We ran HSE06 on the complex formed by N incorporated on the O sublattice and Sr incorporated on the La sublattice (N_O–Sr_La) in hexagonal La2O3 (remark: the host may rearrange around N_O–Sr_La(+2)) and found that its M_tot (q = +2) is 2 μ_B.
When Sb incorporated on the Sn sublattice (Sb_Sn) in potassium gold tin sulfide K2Au2SnS4 (P-1, no. 2) (under the most favorable growth conditions for the defect) is calculated with r2SCAN+rVV10 with HSE06 band edges, the E_form at the VBM (q = +1) is -0.60 eV, the E_form at the VBM (q = 0) is 0.81 eV and the E_form at the VBM (q = -1) is 2.55 eV.
When interstitial Cu in delafossite CuGaO2 (R-3m) is calculated with r2SCAN with HSE06 band edges, the trap level Et − Ev (+1/0) is 2.38 eV and the donor ionization energy (+1/0) is 0.07 eV.
When a missing Cl atom (v_Cl) in ICl3 (P21/c, no. 14) (defect on 4e at 0.29, 0.08, 0.32, at the chemical potentials of the phases the host would decompose to) is calculated with r2SCAN+rVV10 with HSE06 band edges, the E_form at the VBM (q = +1) is 0.26 eV, the E_form at the VBM (q = 0) is 1.06 eV and the E_form at the VBM (q = -1) is 2.63 eV.